DFT results

| compound | case | functional | remark | result |
|---|---|---|---|---|
| RuO₃(OH)(a) → RuO₄(a) + H(a) on the Ru(0001) facet | - | r2SCAN+rVV10//rev-vdW-DF2 | this method puts whole depositions too far uphill | ΔEr (each adsorbed species calculated separately) 0.18 eV |
| methylated a-SiO₂ representing SiOCH, with surface densities of 2.8 nm⁻² for Si-CH₃ and 1.4 nm⁻² for OH | reaction [C2H3O2]* + Ru(EtCp)(NC4H4) → EtCp* + [C2H3O2]Ru(NC4H4) (Ru(EtCp)(NC4H4) = (ethylcyclopentadienyl)(pyrrolyl)ruthenium) at a full inhibitor layer of acetic acid (bound by AcOH + OH* → C2H3O2* + H2O; 0.7 per nm²), 1.45 nm² of surface per supercell | ωB97M-V//r2SCAN+rVV10 | not checked against measurements; one patch of a glass that a learned potential made; the slab may have a lower form | reaction energy between isolated reactants and isolated products 2.91 eV |